Calculated properties

Compound & Symmetry & Case & Method & Remark & Result & experiment \\
\hline
Fe$_2$SiO$_4$ spinel & - & - & r²SCAN & - & theoretical density 4.95 g/cm^3; decomposition energy (negative if stable) 93 meV/atom; cohesive energy 5.64 eV atom⁻¹; total DOS at the Fermi energy 0.43 per eV per atom & density 4.848 g/cm³ (γ, spinel type, X-ray density) \\
Ba4B2ON4 & C2/m & - & HSE06 & - & computed VBM–CBM gap 2.1 eV & - \\
NaGdSe2 & R-3m & - & r²SCAN & - & theoretical density 5.37 g/cm^3; decomposition energy (negative if stable) -143 meV/atom; cohesive energy 4.50 eV atom⁻¹ & - \\
V$_2$PuO$_7$ & Cmc2$_1$, No. 36 & - & r²SCAN & the magnetic order is undecided & net magnetization 0.4 Bohr magnetons per atom & - \\
SnBiSbO$_6$ & P6$_3$22, No. 182 & - & r²SCAN & - & theoretical density 7.25 g/cm^3; cohesive energy 4.37 eV atom⁻¹ & - \\
V$_2$HgO$_6$ & C2/m, No. 12 & - & HSE06 & - & computed VBM–CBM gap 3.9 eV & - \\
AlRe$_2$V & Fm$\bar{3}$m, No. 225 & - & r²SCAN & - & average volume per atom 14 Å3/atom & - \\
RaHfO3 & Pm-3m & - & r²SCAN & - & computed VBM–CBM gap 4.2 eV & - \\
Fe$_2$ClF$_5$ & Imm2, No. 44 & - & r²SCAN+U & - & net magnetization 0.0 Bohr magnetons per atom & - \\
TcWNa$_2$O$_6$ & P$\bar{1}$, No. 2 & - & r²SCAN & - & formation energy -2.1 eV atom⁻¹ & - \\
CdMg$_2$As$_2$ & P3m1, No. 156 & - & r²SCAN & - & net magnetization 0.0 Bohr magnetons per atom & - \\
WLi$_2$Se$_4$ & I$\bar{4}$2m, No. 121 & - & r²SCAN & - & Bader charge on Se -0.80 e & - \\
GdTl$_8$Ge & Cmcm, #63 & - & r²SCAN & - & average volume per atom 29 Å3/atom & - \\
FeTi$_5$Sb$_2$ & I4/mcm, No. 140 & - & r²SCAN & the magnetic order is undecided & net magnetization 0.3 Bohr magnetons per atom & - \\
GaCo$_2$MnNb$_2$ & R$\bar{3}$m, No. 166 & double counting: fixed, kelvin: 600 & PBEsol+DMFT at 600 K with a fixed double counting, paramagnetic & - & DMFT gap in the paramagnetic phase 0.0 eV; m*/m$_{band}$ (DMFT) 1.8; coefficient of the T-linear electronic heat capacity per formula unit in DMFT 38.3 mJ/(mol K²); maximum persistent local magnetic moment along one axis in the paramagnetic state (DMFT) 1.3 μ_B; maximum instantaneous local moment along a single axis (DMFT) 2.41 μ_B & - \\
HoScO2Cl2 & P21/m & - & r²SCAN+rVV10 & 4f levels left out & computed minimum direct band gap 4.77 eV & - \\
delta-AlO$_2$H & Pmn2$_1$, No. 31 & - & HSE06 & - & formation energy -2.4 eV atom⁻¹ & AlO2H (boehmite, Cmcm): formation enthalpy -996.4 kJ/mol (298.15 K) \\
FeAg$_3$Cl$_6$ & R3, No. 146 & - & r²SCAN+U+rVV10 & - & average volume per atom 22 Å3/atom & - \\
Li2ZnSi & P63/mmc & - & r²SCAN & - & theoretical density 2.85 g/cm^3; decomposition energy (negative if stable) -60 meV/atom; cohesive energy 2.64 eV atom⁻¹; total DOS at the Fermi energy 0.09 per eV per atom & - \\
CrCo$_2$LiO$_4$ & C2/c, No. 15 & - & r²SCAN+U & - & theoretical density 5.46 g/cm^3; decomposition energy (negative if stable) 37 meV/atom & - \\
Lu$_2$I$_2$Br & C2/m, No. 12 & - & r²SCAN+D4 & - & average volume per atom 33 Å3/atom & - \\
CrNaH$_4$ & P2$_1$, No. 4 & - & r²SCAN & - & net magnetization 0.0 Bohr magnetons per atom & - \\
PtGeI$_6$ & R$\bar{3}$, No. 148 & - & r²SCAN+D4 & - & formation energy -0.2 eV atom⁻¹ & - \\
Cd$_3$Ag$_2$Cs$_3$F$_{12}$ & P1, No. 1 & - & PBE & - & average volume per atom 19 Å3/atom & - \\
Hf$_2$CN$_4$ & C2/m, No. 12 & - & r²SCAN+rVV10 & - & net magnetization 0.0 Bohr magnetons per atom & - \\
SrCuScSe3 & Cmcm & - & HSEsol & - & computed minimum direct band gap 1.74 eV; theoretical density 5.45 g/cm^3; decomposition energy (negative if stable) -38 meV/atom & - \\
CsBaI3 & Pnma & - & PBE & - & average volume per atom 57 Å3/atom & - \\
NiScAs & P6$_3$/mmc, No. 194 & treated as non-magnetic & r²SCAN & - & formation energy -1.1 eV atom⁻¹ & - \\
Li$_6$Sb$_4$S$_9$ & C2/m, No. 12 & - & r²SCAN & - & formation energy -0.9 eV atom⁻¹ & - \\
RuScMnO$_6$ & P312, No. 149 & - & r²SCAN & - & average volume per atom 11 Å3/atom & - \\
GeI3 & R-3 & - & r²SCAN+rVV10 & - & net magnetization 0.0 Bohr magnetons per atom & - \\
YCa$_2$LiO$_4$ & Fmm2, No. 42 & - & r²SCAN & - & net magnetization 0.0 Bohr magnetons per atom & - \\